Computed values

| Crystal | System | Method | Remark | Result |
|---|---|---|---|---|
| the aqueous oxidation of the Si-Si bond of Si(SiH3)(OH)2-SiH3 (a cluster model of silicon) by peracetic acid | 3 further explicit waters, etchant at 1 mol/L, multistep oxidation | r2SCAN-D4/SMD//B3LYP-D4 | this method missed its lab check | Gibbs free energy barrier at 25 °C (largest rise from the reactants or any preceding minimum) 56.8 kJ/mol; log10 of the reaction rate per bond in 1/s from the Eyring equation at 25 °C with 1 M etchant 2.8 |
| SiO2 on Si0.75Ge0.25(110) strained to Si | Si dangling bond (backed by three Si, a centre of the Pb family) near the interface, 0.7 Å into the Si0.75Ge0.25 from interface 2, total charge +1, reaction: Si-H → bare Si + H in a nearby bond | r2SCAN + transition-state theory with a kT/h prefactor | one path at one site in one model; an end point may not be fully relaxed; the same calculation in HSE06 missed its lab check | log10(k_reverse [s⁻¹]) at 125 °C, incl. ZPE 6.0; log10(k_reverse [s⁻¹]) at 400 °C, incl. ZPE 9.0 |
| the gas-phase dissociative electron attachment e⁻ + NHCl2 → NHCl + Cl⁻ | - | B2GP-PLYP-D3(BJ)//ωB97X-D3(BJ) | not checked against measurements | thermochemical threshold at 0 K -1.61 eV |
| the reaction Mo(CH3)F5* → MoF5* + CH3* on Mo(321) | - | RPBE//rev-vdW-DF2 | further bonds break past the saddle | energy barrier for the surface reaction from the adsorbed initial state 0.00 eV |
| gas-phase reaction Ca(OtBu)2 → Ca(OtBu) + OtBu | - | r2SCAN-D4//PBE0-D3(BJ) | not checked against measurements | bond strength as the dissociation enthalpy at T = 298 K 387.3 kJ/mol |
| the gas-phase oxidative addition IrCl(CO)3 + Si2H6 → Ir(SiH3)2Cl(CO)3 | - | ωB97M-V//ωB97X-D3(BJ) | this method missed its lab check on activation energies | activation enthalpy at 298 K relative to the separated reactants on the singlet surface 41.3 kJ/mol |
| entrance-channel complex for gas-phase formation of Al(SiHCl2)(CH3)2 from AlH(CH3)2 and SiCl2 by insertion | singlet | PBE0-D3(BJ)//ωB97X-D3(BJ) | not checked against measurements | enthalpy change from the free reactants at 298 K -83.7 kJ/mol |
| β-Ga2O3 (C2/m) with W on 1.67% of the Ga sites (6.3×10²⁰ cm⁻³) | periodic array of neutral dopants, site beside 6 O, at the undoped r2SCAN lattice, site symmetry m, no spin-orbit coupling | LAK on r2SCAN geometries | not checked against measurements; one dopant per cell can't show mixed charge states; dopant states pin the Fermi level, so the carrier count is an estimate | free-electron count per dopant 0.12 |